{"formula": "amorphous Al₂O₃ film surface with an areal OH density of 7.2/nm²", "case": "bis(ethylcyclopentadienyl)ruthenium adsorbed on a full inhibitor layer of butylphosphonic acid (bound by BuPO3H2 + OH* → PC4H10O3* + H2O; 5.4 per nm²), less one molecule per cell,, simulation cell cross-section 1.11 nm²", "xc": "HSE06-D3(BJ)//r²SCAN+rVV10", "remark": "not checked against measurements; one patch of a glass that a learned potential made; the reference layer relaxed to a lower form; the slab has a lower form", "molecular E_ads, negative for exothermic adsorption [eV]": -0.81}
{"formula": "amorphous SiO₂ film surface with an areal OH density of 4.1/nm²", "case": "HfCl4 adsorbed on a full inhibitor layer of (3-aminopropyl)triethoxysilane (bound by APTES + H* → SiC7H18NO2* + C2H6O; 1.4 per nm²), simulation cell cross-section 1.45 nm²", "xc": "HSE06-D3(BJ)//r²SCAN+rVV10", "remark": "not checked against measurements; one patch of a glass that a learned potential made; the slab has a lower form", "molecular E_ads, negative for exothermic adsorption [eV]": -0.88}
{"formula": "bare Ru(0001)", "case": "tetrakis(dimethylamido)hafnium adsorbed on a full inhibitor layer of N,N-dimethylaniline (bound by PhNMe2 → C8H10N* + ½ H2; 1.9 per nm²), 1.57 nm² cell", "xc": "r²SCAN+rVV10", "remark": "not checked against measurements", "molecular E_ads, negative for exothermic adsorption [eV]": -0.93}
{"formula": "amorphous Si₃N₄, surface groups: 4.3 NH₂/nm² + 4.3 NH/nm²", "case": "Mo(CO)6 adsorbed on a full inhibitor layer of trichloro(propyl)silane (bound by Si(nPr)Cl3 + H* → SiC3H7Cl2* + HCl; 2.6 per nm²), simulation cell cross-section 1.16 nm²", "xc": "HSE06-D3(BJ)//r²SCAN+rVV10", "remark": "not checked against measurements; one patch of a glass that a learned potential made; the slab has a lower form", "molecular E_ads, negative for exothermic adsorption [eV]": -0.66}
{"formula": "TiN(100) (clean surface)", "case": "bis(tert-butylimido)bis(dimethylamido)molybdenum adsorbed on a full inhibitor layer of trimethoxy(propyl)silane (bound by Si(nPr)(OMe)3 → SiC5H13O2* + CH3O*; 1.7 per nm²), less one molecule per cell,, simulation cell cross-section 1.78 nm²", "xc": "optB88-vdW//r²SCAN+rVV10", "remark": "not checked against measurements", "molecular E_ads, negative for exothermic adsorption [eV]": -0.91}
{"formula": "amorphous HfO₂ film surface with an areal OH density of 6.7/nm²", "case": "H2 adsorbed on a full inhibitor layer of acetylacetone (enol) (bound by Hacac + OH* → C5H7O2* + H2O; 3.3 per nm²), simulation cell cross-section 1.19 nm²", "xc": "optB88-vdW//r²SCAN+rVV10", "remark": "r2SCAN+rVV10 missed its lab check on layers' densities and losses; one patch of a glass that a learned potential made", "molecular E_ads, negative for exothermic adsorption [eV]": -0.17}
{"formula": "bare W(110)", "case": "tetrakis(dimethylamido)hafnium adsorbed on a full inhibitor layer of acetic acid (bound by AcOH → C2H3O2* + ½ H2; 7.4 per nm²), less one molecule per cell,, 1.48 nm² cell", "xc": "r²SCAN+rVV10", "remark": "not checked against measurements", "molecular E_ads, negative for exothermic adsorption [eV]": -0.54}